SF₆ on bare, buckled-dimer Si₀.₅Ge₀.₅(100) with p(2×2) periodicity, intact molecule, surface coverage 0.82 nm^-2 | ωB97M-V//r²SCAN+rVV10 (remark: the same calculation in r2SCAN+rVV10 missed its lab check; one random arrangement of the alloy; at best metastable, as a reacted form is lower in r2SCAN+rVV10) | adsorption energy (negative if bound): -0.30 eV
alpha-arsenic(III) telluride (space group C2/m, #12), Pdᵢ, under the most favourable growth conditions for the dopant, Δμ_Pd = -1.05 eV relative to the elemental phase | r²SCAN+rVV10 with HSE06 band edges (remark: a lower state may be missing; not checked against measurements) | formation energy with Fermi level at valence band top (charge +4): 1.19 eV | formation energy with Fermi level at valence band top (charge +2): 1.05 eV | formation energy with Fermi level at valence band top (charge +1): 1.11 eV | formation energy with Fermi level at valence band top (charge 0): 1.14 eV | formation energy with Fermi level in mid gap: 1.14 eV
rhombohedral lanthanum aluminum oxide (space group R-3c, #167), N_{O} | HSE (remark: a further charge may be stable; not checked against measurements) | highest stable charge: 3 e | lowest stable charge: -1 e
(0001)-oriented AlN with three-quarters of a monolayer of fluorine atoms, referenced to the topmost aluminum layer, surface Al atom (bonded to H and 3 N; 1.9 Å below the adsorbate-free surface's top heavy atom) beside intact adsorbed SiH4, 1.00 nm⁻² coverage | HSE06 ΔSCF on r²SCAN+rVV10 geometries (remark: its lab check passed, but had no case like this; the slab has an unscreened polarization field; the slab's own field lowers the top's lines by roughly 0.55 eV against the substrate's; a bond of the surface opens) | core-level Al 2p3/2 binding-energy shift (relative to the substrate's own line): 0.28 eV
β-Si₃N₄(0001) surface terminated with 6.0 NH₂ and 6.0 NH per nm², band of the C-C stretch of CH3 bonded to C (mixed with the rock of CH3 bonded to C; skeletal bend at C bonded to three C and N; the highest in wavenumber of 3 such; 4 modes per cell) at the reacting site after the step N-H* + Mo(NtBu)2(NMe2)2 → N-Mo(NtBu)2(NMe2)* + HNMe2, A_cell = 1.5 nm² | r²SCAN+rVV10 (remark: not checked against measurements; the product may have lower forms) | infrared intensity (per cell, field normal to the surface): 10 km/mol
interstitial oxygen close to the interface between HfO₂ and GaN(0001), 1.0 Å into the amorphous HfO2 from interface 1, the Ga face, (0001), of GaN against HfO2, bonded to 2 Ga + 1 N at charge +2, bonded to 1 Ga + 2 Hf at charge -2 | r²SCAN (remark: one site in one model; includes a wider rearrangement of the stack; the defect moves or rebonds away from this site; not converged with the cell's size; the same calculation in HSE06 missed its lab check) | transition level above valence band of GaN (0/-2): 0.35 eV
bare zinc-blende ZnS(110), Cl atom (bonded to Hf, and to Zn of the surface; one of 2 alike) of intact adsorbed HfCl4, 0.82 nm⁻² coverage | HSE06 ΔSCF on r²SCAN+rVV10 geometries (remark: its lab check passed, but had no case like this) | core-level Cl 2p3/2 binding energy (from the vacuum level of the adsorbate-free surface, calibrated to one measured line): 204.35 eV
diffusion of the pair of substitutional S and a vacancy on Sc sites along the Σ5 (310)[001] symmetric tilt grain boundary in L12 Al3Sc | r²SCAN (remark: not checked against measurements; a path might leave an antisite behind; may depend on the cell's width; a lower path may exist) | migration barrier in the easiest direction minus the bulk's: -0.91 eV | migration barrier in the easiest direction minus the bulk's, plus the segregation energy: -2.71 eV